1. Ca₂NdRuO₆ (calcium neodymium ruthenium oxide) in No. 225, at the lattice parameters of Ba₂NdRuO₆: SOGGA11 (remark: doubtful) DOS near EF (about ±0.2 eV) 1.088 states/eV per atom, maximum site-projected spin moment 2.326 μ_B